Computed values

## cleavage of the Ge–O bond by H3PO4 in water for the Ge(OH)F2-OGe(OH)3 cluster model of GeO2, 3 further explicit waters, etchant at 1 mol/L, associative path
ωB97M-V/SMD//B3LYP-D4 results
remark: this method missed its lab check
ΔG(separated reactants → adduct IM3) at 25 °C: -7.3 kJ mol⁻¹
G(INT4, adduct) − G(separated reactants) at 25 °C: 4.7 kJ mol⁻¹
G(TS5, Ge–O cleavage) − G(separated reactants) at 25 °C: 9.1 kJ mol⁻¹
relative free energy of the product complex (PC) at 25 °C, with the sum of the isolated reactants set to zero: 0.0 kJ mol⁻¹

## V_N near the Si3N4/Al0.25Ga0.75N interface on the polar faces of Al0.25Ga0.75N, 4.0 Å into the amorphous Si3N4 from interface 2, the N face, (000-1), of Al0.25Ga0.75N against Si3N4, at a site bonded to 3 Si
HSE06 results
remark: one site in one model; a metastable level; this method missed its lab check
defect transition level (+2/+1) above EV of Al0.25Ga0.75N: 1.46 eV
(+2/+1) charge transition level below the CBM of Al0.25Ga0.75N: 2.27 eV
thermodynamic transition level ε(+2/+1) relative to the valence band maximum of amorphous Si3N4: 0.81 eV
EC − Et (+2/+1, a-Si3N4): 3.64 eV

## the reaction Si2Cl6* → 2 SiCl3* on Si-terminated NiSi2(111)
harmonic transition-state theory on r²SCAN+rVV10//rev-vdW-DF2 results
remark: the same calculation in rev-vdW-DF2 missed its lab check on barriers; a lower path, on which other bonds change too, may exist; only an estimate, as no saddle converged
log10(k1/s⁻¹), forward step, T = 200 °C: -0.4
log10(k1/s⁻¹), forward step, T = 300 °C: 1.9
log10(k1/s⁻¹), forward step, T = 400 °C: 3.5
log10 of the reverse rate constant in s⁻¹ at 300 °C, per site at unit coverages: -11.8
log10 of the reactive sticking probability at 300 °C: -11.1

## Σ13 (320)[001] symmetric tilt grain boundary in bcc Ta
PBEsol + Landauer transport results
remark: the same calculation in r2SCAN missed its lab check
RA: 0.566 fΩ m²
average electron reflection coefficient: 50.1 %
Landauer conductance per unit area: 0.8846 ×10¹⁵ S/m²

## Hf-site Gd at the (011) head-to-tail 90° domain boundary in ferroelectric Pca21 HfO2, a twin that exchanges b and c, by the operation (a,c,b), charge -1, defect at (0.5, 0.5, 0) of the non-polar parent's cell, one defect per 74 Å² of wall
LDA on r²SCAN+rVV10 geometries results
remark: not checked against measurements; the two domains differ here, though by symmetry they shouldn't; the periodic cell distorts the wall's potential step; the wall slides freely from some places; uncorrected for its images' field, which can attract the wall
trapping energy of the defect at the domain wall, positive if attractive: 0.192 eV

## amorphous 1:1:2 indium-gallium-zinc oxide, In atom (bonded to 6 O; 3.99 Å from the defect) at an O vacancy holding two H (charge +2; as one H on metal and a hydroxyl; the missing O was bonded to 2 In and 2 Zn; nearest metals Zn at 1.8 Å, In at 2.1 Å, In at 2.4 Å, Zn at 3.0 Å and Ga at 3.4 Å)
HSE06 on r²SCAN geometries results
remark: such values missed their lab check, which had only other elements; a learned potential made the glass
C_Q(¹¹⁵In): 329 MHz

## Mg-doped InGaZnO4 (R3m, 11.1% of Zn sites substituted, 1.4×10²¹ cm⁻³), crystal with Ga and Zn in separate layers, periodic array of neutral dopants, at the undoped r2SCAN lattice, no spin-orbit coupling
LAK on r²SCAN geometries results
remark: not checked against measurements
ΔEV on doping (host-core aligned): -0.064 eV
Bloch character retained by the valence band edge: 92 %
fraction of the valence band edge state on magnesium: 0.1 %
dopant-induced CB edge shift (host-core reference): 0.035 eV
Bloch spectral weight of the CB edge: 100 %
Mg contribution to the conduction band minimum: 0.4 %

## hexagonal lanthanum(III) oxide, vacant oxygen site, on the O site with 4 La neighbours at a mean 2.39 Å, net spin 0 μB at charge +2 and 1 μB at charge +1, in a metastable form at charge +1
r2SCAN results
remark: the host also self-traps holes; such values missed their lab check
0 K emission peak width (FWHM) for capture of a VBM hole by the +1 charge state: 0.43 eV

## β-phase Si3N4(0001) with surface group densities of 6.0 nm⁻² (NH2) and 6.0 nm⁻² (NH), reaction N-MoCl4* + NH3 + NH3 → N-MoCl3(NH2)* + NH3·HCl (co-reactant's ligand exchange; following N-H* + MoCl5 → N-MoCl4* + HCl; the grafted Mo is bonded to one N of the surface; one surface proton has also moved), 1.50 nm² cell
transition-state theory on ωB97M-V//r²SCAN+rVV10 results
remark: r2SCAN+rVV10 missed its lab check on barriers; the products lie above the transition state; the saddle may be that of another motion
log k (base 10, s⁻¹) referenced to the adsorbed state, T = 100 °C: -1.8
log k (base 10, s⁻¹) referenced to the adsorbed state, T = 200 °C: 1.0
log k (base 10, s⁻¹) referenced to the adsorbed state, T = 300 °C: 2.9
log k (base 10, s⁻¹) referenced to the adsorbed state, T = 400 °C: 4.2

## aqueous cleavage of the Si-O bond of Si(OSi(OH)3)F2-OSi(OH)3 (a cluster model of SiO2) by F⁻, 3 further explicit waters, etchant at 1 mol/L, associative path
r²SCAN-D4/SMD//B3LYP-D4 results
remark: this method missed its lab check
relative Gibbs energy of the pre-reactive complex (25 °C, separated reactants as zero): -20.4 kJ mol⁻¹
activation free energy from the separated reactants to the first transition state (Si–F bond formation) at 25 °C: -7.3 kJ mol⁻¹
ΔG for forming the first intermediate, an adduct, from the separate reactants at 25 °C: -23.0 kJ mol⁻¹
Gibbs free energy of TS2 (Si–O bond formation) relative to the separated reactants at 25 °C: 8.0 kJ mol⁻¹
relative free energy at 25 °C of the adduct formed as the second intermediate, with the sum of the isolated reactants set to zero: -0.2 kJ mol⁻¹
TS3 Gibbs energy vs. free reactants (2 H transfers, 25 °C): 20.5 kJ mol⁻¹

## alpha-AlF3 (01-12), 5-fold coordinated site, reaction Al(Me2amd)2* + F* → Al vacancy + AlF(Me2amd)2(g) (Me2amd = N,N'-dimethylacetamidinate) at a top Al atom (originally bonded to 5 F), 1.92 nm² cell
RPBE//r²SCAN+rVV10 results
remark: not checked against measurements; a state may be metastable
etch product desorption energy: 1.09 eV

## polar orthorhombic (Pca21) HfO2 with In on 6.25% of the cation sites and compensating vacancies on 1.56% of the O sites, stress-free, one quasi-random Hf30In2O63 cell, uniform polarization reversal through the tetragonal structure
HSE06 on r²SCAN+rVV10 geometries results
remark: not checked against measurements
polarization reversal barrier: 62.8 meV per formula unit

## Ru(0001), with a quarter layer of O in hcp hollows (2×2), C atom (bonded to 2 C and N) of intact adsorbed aniline, coverage 0.99 per nm²
r²SCAN on r²SCAN+rVV10 geometries results
Bader charge on C in the ground state: 0.21 e
Bader charge on core-ionised C, counting the hole's positive charge: -0.89 e
Bader electron gain ΔN of the adsorbate in response to core ionization (overestimates the transferred charge): 0.54

## clean Si0.75Ge0.25(001)-(2×1) strained to Si (−1.0%), reaction PH3(g) → PH2* + H* (dissociative adsorption) at the two atoms of one dimer (bare Ge and bare Ge), 2.36 nm² cell
RPBE//r²SCAN+rVV10 results
remark: r2SCAN+rVV10 missed its lab check on barriers; one random arrangement of the alloy
relative energy of the transition state (zero = separated reactants): 0.46 eV
reverse reaction barrier: 1.34 eV

## Y:ZrO2 (polar Pca2_1, 12.5% cation substitution, dopants clustered on adjacent sites, compensating vacancies on 3.12% of O sites), stress-free, Zr28Y4O62 cell, single domain, axis 1 the long one and 3 along the polarization as counted from fluorite
PBEsol results
remark: not checked against measurements; the polar phase is strongly distorted
elastic constant C44: 65 GPa
elastic constant C55: 59 GPa
elastic constant C66: 86 GPa

## wurtzite gallium mononitride (No. 186), migration of the Zn_Ga–Va_Ga pair, path: the lowest for long-range travel within one plane, charge -4
r2SCAN results
remark: the pair may not be bound; not checked against measurements
migration energy: 2.19 eV

## gas-phase abstraction TiCpCl3 + H → TiCpCl2 + HCl
r²SCAN-D4//ωB97X-D3(BJ) results
remark: the same calculation in ωB97M-V missed its lab check on transition metals' reaction enthalpies
enthalpy change of the reaction at 298 K: -54.4 kJ mol⁻¹

## β-gallia, vacant oxygen site, charge +1, spin 1/2, on the O site with 3 Ga at a mean 1.91 Å, about Cs symmetry, nucleus: Ga with 3 O at 1.84 to 1.87 Å, with the most spin
PBEsol on HSE06 geometries results
remark: this charge is never the stable one
CQ(⁶⁹Ga): 31.1 MHz
Voronoi spin population of the atom: 0.358 electrons

## W (110), bare, reaction C2H5O* → C2H5* + O* at a full inhibitor layer of ethanol (bound by EtOH → C2H5O* + ½ H2; 6.7 per nm²), 1.48 nm² cell
transition-state theory on r²SCAN+rVV10 results
remark: this method missed its lab check on layers' densities and losses; a lower path may exist; the loss may only thin the layer; the products may lie far above their lowest places
log10(net TOF / s⁻¹) at 150 °C, without competing reactions: 4.7
log10(net TOF / s⁻¹) at 250 °C, without competing reactions: 6.3
log10(net TOF / s⁻¹) at 350 °C, without competing reactions: 7.5
log10(net TOF / s⁻¹) at 450 °C, without competing reactions: 8.3

## bare TiN(100), ordered monolayer of the amine C8H19N (R-NH2 → RNH2*, R = octyl), 3.2 molecules per nm², 2 per cell
optB88-vdW on rev-vdW-DF2 geometries results
remark: not checked against measurements; noisy by about 0.05 eV
work function Φ of the uncoated substrate: 3.19 eV

## P21/c HfO2 with 6.25% of the cations replaced by Ba, charge-balanced by O vacancies at 3.12% site concentration, clamped to the polar phase's (001) plane at 0% biaxial strain, in its own lowest orientation, one quasi-random Hf30Ba2O62 cell
r²SCAN+rVV10 results
Ba effective coordination number: 6.0
mean bond length at Ba sites: 2.568 angstrom
Hf effective coordination number: 6.4
mean bond length at Hf sites: 2.118 angstrom
O effective coordination number: 3.2
mean bond length at O sites: 2.123 angstrom

## gaseous Fe(CO), name: carbonyliron
ωB97M-V without VV10//ωB97X-D3(BJ) results
remark: a ground state's spin is unsure
permanent electric dipole moment: 0.58 D

## ordered PbZr0.5Ti0.5O3 (No. 160), cerium substitutional on lead, on the 3a site with 9 O neighbours at a mean 2.77 Å
DD-RSH-CAM results
remark: less sure for a partly filled d or f shell; not checked against measurements
(1+/2+) thermodynamic transition level above the valence band edge: 1.35 eV
(1+/2+) thermodynamic transition level below the conduction band edge: 3.04 eV
(0/1+) thermodynamic transition level above the valence band edge: 3.22 eV
(0/1+) thermodynamic transition level below the conduction band edge: 1.16 eV

## Pca2₁ Hf0.5Zr0.5O2 with Lu on 12.5% and Nb on 12.5% of the cation sites, stress-free, one quasi-random Hf12Zr12Lu4Nb4O64 cell, single domain, axis 1 the long one and 3 along the polarization as counted from fluorite
PBEsol results
remark: not checked against measurements
elastic constant C11: 344 GPa
elastic constant C22: 367 GPa
elastic constant C33: 356 GPa
elastic constant C23: 121 GPa
elastic constant C13: 103 GPa
elastic constant C12: 134 GPa

## alpha-aluminium oxide, iron substitutional on aluminum, net spin 3 μB at charge +2 and 2 μB at charge +1
HISS + one-dimensional multiphonon theory with HSE06 coupling results
remark: such values missed their lab check badly, and real capture can be far faster
direct multiphonon-emission cross section for valence-band hole capture at room temperature, q = +1: 1.1e-19 cm²

## amorphous Ga-Zn oxide (Ga:Zn = 2:1), Ga atom (neighbours O at 1.84, 1.85 and 1.90 Å; H at 1.63 Å; nearest metal Ga at 3.12 Å; 1.63 Å from the defect) at an O vacancy holding one H (charge 0; as H on metal; the missing O was bonded to 3 Ga; nearest metals Ga at 1.6 Å, Ga at 1.9 Å, Ga at 2.1 Å, Ga at 3.6 Å and Ga at 3.6 Å)
r2SCAN results
remark: not checked against measurements; a learned potential made the glass; this method's Ga and In couplings were 30 to 70% too small in two measured radicals; the isotropic part lacks core polarization; this form is never the stable one in HSE06
Ga-69 isotropic HFCC: 606 MHz
principal value of A(⁶⁹Ga) with the smallest magnitude: 579 MHz
intermediate-magnitude ⁶⁹Ga A-tensor principal component: 581 MHz
principal ⁶⁹Ga HFCC (largest in magnitude): 660 MHz

## polar orthorhombic (Pca21) Hf0.5Zr0.5O2 with Ti on 6.25% of the cation sites, clamped to the polar phase's (001) plane at +2% biaxial strain, in its own lowest orientation, one quasi-random Hf15Zr15Ti2O64 cell
r²SCAN+rVV10 results
remark: not checked against measurements
energy relative to the polar orthorhombic Pca2_1 film: -12.3 meV per formula unit

## non-crystalline In-Zn oxide of metal composition In:Zn = 1:1, O atom (of those within 4 Å) whose 1s level changes most at an O vacancy holding two H (charge 0)
HSE06 on r²SCAN geometries results
remark: such values missed their lab check; a learned potential made the glass; some sites include a lasting rearrangement of the glass
mean magnitude of the ¹⁷O quadrupolar coupling constant C_Q over 4 sites: 2.66 MHz
minimum magnitude of the ¹⁷O quadrupolar coupling constant C_Q over 4 sites: 1.91 MHz
maximum magnitude of the ¹⁷O quadrupolar coupling constant C_Q over 4 sites: 4.06 MHz
¹⁷O C_Q magnitude std. dev. (1σ, 4 sites): 0.97 MHz

## the aqueous oxidation of the Si-H bond of SiHF2-H by HO2⁻, 3 further explicit waters, etchant at 1 mol/L, multistep oxidation
ωB97M-V/SMD//B3LYP-D4 results
remark: this method missed its lab check
G(INT4, adduct) − G(separated reactants) at 25 °C: -49.5 kJ mol⁻¹
relative free energy of the product complex (PC) at 25 °C, with the sum of the isolated reactants set to zero: -506.9 kJ mol⁻¹

## the gas-phase ligand exchange IrF6 + Zn(C2H5)2 → Ir(C2H5)F5 + Zn(C2H5)F
ωB97X-D3(BJ) results
reaction entropy ΔSr (298 K, 1 bar): 25.9 J/(mol K)
ZPE contribution to the enthalpy of reaction: 0.1 kJ mol⁻¹

## diamond cubic elemental silicon (No. 227), interstitial fluorine atom paired with substitutional gallium, charge 0, C1 symmetry, local vibrational mode: the only one, mainly a stretch of Si-F
r2SCAN results
ω_harm: 751 cm⁻¹
harmonic vibrational frequency (64-site supercell, single k-point): 736 cm⁻¹
ω_harm (²⁸Si → ³⁰Si at one Si 1.65 Å from defect F): 743 cm⁻¹

## surface decomposition of SiH3Cl* to SiH3* + Cl* on the Si termination of tetragonal-phase WSi2(112)
harmonic transition-state theory on optB88-vdW//rev-vdW-DF2 results
remark: the same calculation in rev-vdW-DF2 missed its lab check on barriers
log10(k1/s⁻¹), forward step, T = 200 °C: 7.9
log10(k1/s⁻¹), forward step, T = 300 °C: 8.5
log10(k1/s⁻¹), forward step, T = 400 °C: 8.9
log10 of the reverse rate constant in s⁻¹ at 300 °C, per site at unit coverages: -2.3
log10 of the reactive sticking probability at 300 °C: -3.3